Computed values

[PBEsol on HSE06 geometries] diamond cubic Si (Fd-3m), Ag on Si's site next to interstitial H, charge 0, spin 1, about C3v symmetry, nucleus: Ag with 1 H at 1.96 Å and 3 Si at 2.43 to 2.44 Å, part of the defect, 2.43 Å from the atom with the most spin (remark: transition-metal guests' couplings missed their lab check; not fully relaxed; the orbital term is left out, and may be large): a_iso(¹⁰⁷Ag) = 10.1 MHz, (A_∥ − A_iso)/2 for ¹⁰⁷Ag = 8.29 MHz
[PBEsol ΔSCF on r2SCAN geometries] ZrHfO4 (#7), substitutional Sc impurity at the Hf site complexed with a substitutional La impurity at the Zr site, polar orthorhombic phase, Hf and Zr in alternate (001) planes, charge 0, atom: Sc with 7 O at 2.01 to 2.31 Å, part of the defect (remark: such values missed their lab check, which had only other elements): Sc 2p core-level binding energy shift relative to substitutional Sc on the Hf site in charge state -1 = 0.07 eV
[PBEsol + harmonic transition-state theory on rescaled r2SCAN geometries and vibrations] Ta2N (P-31m), S migration by the interstitial mechanism, at rest S takes a site of N and pushes that atom out, in the fastest direction, within the (001) plane, under 1 bar of S2, as if the solution stayed dilute and no compound formed (remark: not checked against measurements; the lowest interstitial has a host atom off its site, which may take a high barrier to reach; in the undisturbed crystal it would dissolve less, bind to vacancies more strongly and perhaps move faster; one saddle of the network is mostly a move of host atoms, with an assumed prefactor; reaching this path from the most stable site may cost more): base-10 logarithm of the permeability in atoms per meter per second at 100 °C = -32.8, base-10 logarithm of the permeability in atoms per meter per second at 400 °C = -10.6, base-10 logarithm of the permeability in atoms per meter per second at 800 °C = -0.2
[harmonic transition-state theory on rev-vdW-DF2] the reaction SiH3CH3* → CH3* + SiH3* on Si-terminated TaSi2(10-12) precovered with 17.7 Ta per nm², 1.53 nm² cell (remark: this method missed its lab check on clean surfaces' barriers; the layer has a lower arrangement that the search missed; the barrier may be too high, as the path starts above the reactants' lowest state): log10 of the probability of reaction per surface impingement from the gas at 300 °C = 0.0
[B3LYP-D4/C-PCM] the aqueous cleavage of the Ge-Si bond of Ge(SiH3)(OH)2-SiH3 (a cluster model of SiGe) by water, 2 further explicit waters, in pure water, direct path with no adduct (remark: this method missed its lab check; ωB97M-V's barriers for Ge and SiGe are far above those from measured etch rates): free energy difference at 25 °C between the two points that fix the ωB97M-V barrier (upper minus lower) = 177.5 kJ/mol
[rev-vdW-DF2//r2SCAN+rVV10] PdCl2 bulk (Pnnm), etch reaction PdCl2(s) + CH3CN(g) → PdCl2(CH3CN)(g) (remark: only r2SCAN+rVV10 has a lab check's verdict): overall reaction energy, normalized per atom removed = 1.35 eV
[r²SCAN] InAlP2 (P-4m2) at a substitutional Mg doping level of 1.4×10²¹/cm³ (12.5% of In positions), chemically ordered alloy, periodic neutral impurities, r2SCAN lattice of the undoped host (remark: not checked against measurements): mean linear eigenstrain of the cell = -0.114 %, eigenstrain along the c axis = 0.507 %, eigenstrain perpendicular to the c axis = -0.424 %, (Δa/a)/N_dopant = -0.84 Å^3, calculated ΔE_g from dopant-induced strain only = -0.038 eV
[r2SCAN on HSE06 geometries] α-GaN, substitutional Mo impurity at the Ga site, charge +1, spin 1, about C3v symmetry, nucleus: N with 3 Ga at 1.98 Å and 1 Mo at 2.02 Å, 2.02 Å from the atom with the most spin (remark: in a test radical the isotropic part was over 25% off the all-electron value): isotropic ¹⁴N hfcc = 0.02 MHz, ¹⁴N dipolar HFCC A_dip (A∥ = A_iso + 2A_dip) = -0.95 MHz
[binary-encounter-Bethe (BEB) theory on Hartree-Fock orbitals with an ωB97M-V threshold] gaseous AlMe(hfac), name: (hexafluoroacetylacetonato)(methyl)aluminium (remark: this method missed its lab check): peak value of the total electron ionisation cross-section Q_ion = 20.0 Å²
[r2SCAN+rVV10//rev-vdW-DF2] reaction Ni(CH2CHCH2)(Cp)* → Ni(cyclo[CCHCHCHCH])(CH2CHCH2)* + H* on Ni-terminated δ-Ni2Si(100) (axes b < a < c) precovered with 5.7 CH3 per nm², lateral cell area: 1.05 nm² (remark: the same calculation in rev-vdW-DF2 missed its lab check on clean surfaces' barriers; the layer rearranges into a higher form than its reference, and a lower one may exist; the barrier may be too low, as DFT didn't follow the whole path; any barrier to entering the layer is left out): E_TS relative to the gas-phase reactant = -0.21 eV
[rev-vdW-DF2 on r2SCAN+rVV10 geometries] amorphous La2O3 network, reaction La-O + NH3 → La-NH2 + H-O of one molecule with one La-O bond, attack at the La of one LaO7 unit, on a typical 2.46 Å bond whose leaving O is shared by 4 La at 104°, 106° and 135° to it (remark: barely checked against measurements; a learned potential made the glass; other bonds change too; probably about 0.2 eV too low, to judge by coupled cluster on molecules; the search is unsure in glasses with a metal; the attacked bond doesn't fully break; includes a lasting rearrangement of the glass): ΔE‡ (relative to the separated gas molecule and glass) = 0.87 eV
[HSE06 on r2SCAN geometries] amorphous In-Ga oxide (In:Ga = 2:1), O atom (bonded to 3 In and 1 Ga; 2.57 Å from the defect) at an O vacancy (charge +2; the missing O was bonded to 2 In and 2 Ga; nearest metals In at 2.1 Å, Ga at 2.2 Å, In at 2.2 Å, Ga at 2.5 Å and Ga at 3.7 Å) (remark: such values missed their lab check; a learned potential made the glass): nuclear quadrupole coupling constant C_Q of ¹⁷O = 2.92 MHz
[r2SCAN+rVV10] clean (010) face of orthorhombic NiSi (Pnma, shortest axis b), surface Si atom (bonded to 4 Ni and Si, and to Ta of the adsorbate; 0.1 Å above the adsorbate-free surface's top heavy atom) beside reacted TaF5 (split into F4Ta (on Si) and F (on Si)), surface coverage 0.89 nm⁻² (remark: the thin slab distorts; the surface is metastable, as it has a lower form; other products may be lower): d_min(Si–Ni) = 2.25 Å, d_max(Si–Ni) = 2.42 Å, Si-Si bond distance = 2.50 Å, d(Si–Ta_ads) = 2.52 Å
[PBEsol ΔSCF on r2SCAN+rVV10 geometries] pristine (001) facet of m-HfO2, C atom (bonded to O and Mo; one of 5 alike) of intact adsorbed Mo(CO)6, surface coverage 0.95 nm⁻² (remark: not checked against measurements; the surface is metastable, as it has a lower form; a bond of the surface opens): C 1s XPS chemical shift vs. C bonded to O and Mo in gaseous molybdenum hexacarbonyl = -1.35 eV
[HISS] baddeleyite (ZrO2), substitutional Nb impurity at the Zr site, total magnetization (μB): 0 for q = +1, 1 for q = 0 (remark: such values missed their lab check): full width at half maximum of the emission band at 0 K for electron capture at charge +1 = 0.63 eV
[r2SCAN with a full core hole] amorphous indium gallium zinc oxide with an atomic ratio of In:Ga:Zn = 3:2:1, O atom (neighbours Ga at 1.83 Å (which has 4 O), Zn at 2.13 Å (6 O), In at 2.23 Å (5 O), In at 2.29 Å (6 O)), defect-free, melt-quenched sample 5, broadened by 1 eV, energy scale aligned to the experimental peak of ZnO (remark: not checked against measurements; a learned potential made the glass): O K-edge absorption cross section at the 1st of 3 peaks = 0.89 Mb, O K-edge XAS intensity at the top of peak 2 of 3 (as a cross section) = 0.99 Mb, peak absorption cross section σ_peak at the oxygen K edge (3rd peak out of 3) = 0.96 Mb
[r2SCAN+rVV10] clean diamond C(100)(2×1), symmetric-dimer reconstruction, Hf atom (bonded to 4 Cl, and to C of the surface) of intact adsorbed HfCl4, surface coverage 0.99 nm⁻² (remark: a lower magnetic state wasn't used): d_min(Hf–Cl) = 2.30 Å, d_max(Hf–Cl) = 2.70 Å, hafnium–carbon bond distance to the surface = 2.33 Å, height above the topmost non-hydrogen atom of the adsorbate-free surface = 2.5 Å
[HSE06+D3(BJ)] O dangling bond (backed by three Hf) with added H near the interface of amorphous HfO2 on monolayer WS2, 1.9 Å into the a-HfO2 from interface 1 (remark: one site in one model; a lower structure may be missing; not checked against measurements): E_pass with H2 molecules, E_F at midgap of monolayer WS2, negative means exothermic = -1.31 eV
[r²SCAN] self-trapped holes (a peroxide at charge +2) in amorphous In-Ga-Zn oxide (In:Ga:Zn = 2:1:2), charge +2, as a peroxide ion, with O bonded to In at 2.17 Å, Ga at 2.23 Å, In at 2.37 Å, and O bonded to Zn at 1.97 Å, Zn at 2.08 Å (remark: a learned potential made the glass; the holes would rather be in the valence band): O–O bond length = 1.482 Å, highest harmonic wavenumber of the defect with the host atoms frozen = 864 cm⁻¹, average Bader charge of those O atoms = -0.71 e
[ωB97X-D3(BJ)] transition state of the gas-phase ligand metathesis of Al(CH3)2Cl with SiH(CH3)3 yielding AlH(CH3)2 and SiCl(CH3)3, on the singlet surface: absolute frequency of the imaginary mode = 163 cm⁻¹, aluminum–silicon interatomic distance for the additional bond joining the reactants = 2.97 Å, Mayer bond order of the extra aluminum–silicon bond connecting the two reactant fragments = 0.16, Hirshfeld charge of the first reactant fragment = -0.05 e
[r2SCAN+rVV10] wurtzite ZnO(0001) thin film sandwiched between RhAl(110) electrodes under short-circuit conditions, 8-cation-layer film, RhAl electrodes (CsCl structure) strained to the film's lattice, monodomain, sharp interfaces (remark: not checked against measurements): mean out-of-plane polar shift between the cation and anion sublattices in the bulk = 0.63 Å
[HSE] α-Al2O3 (R-3c), N on O's site next to interstitial Cu, charge +2, spin 1, about C1 symmetry, nucleus: O with 4 Al at 1.90 to 2.09 Å and 1 Cu at 1.94 Å, 1.94 Å from the atom with the most spin, mean of 2 alike: ¹⁷O principal hyperfine coupling constant (smallest in magnitude) = -8.69 MHz, ¹⁷O A-tensor eigenvalue of intermediate magnitude = -9.31 MHz, ¹⁷O HFC principal value A_ii (greatest in magnitude) = -45.0 MHz, A_iso^core(¹⁷O) = 9.55 MHz
[GGA-PBEsol] Mo (#229), randomly placed Ti atoms on Mo sites, c = 12.0/100 per lattice site: atomic RMSD from ideal lattice sites = 0.02 Å, maximum principal strain relative to the perfect crystal at equal volume, in any cell, ±2 percentage points = 0.1 %
[HSE] low quartz (SiO2), interstitial K complexed with a substitutional B impurity at the Si site, charge +1, spin 1/2, about C1 symmetry, nucleus: O with 2 Si at 1.60 to 1.62 Å, 2.48 Å from the atom with the most spin: ¹⁷O principal hyperfine coupling constant (smallest in magnitude) = -2.83 MHz, ¹⁷O A-tensor eigenvalue of intermediate magnitude = -2.99 MHz, ¹⁷O HFC principal value A_ii (greatest in magnitude) = -35.9 MHz, A_iso^core(¹⁷O) = 8.77 MHz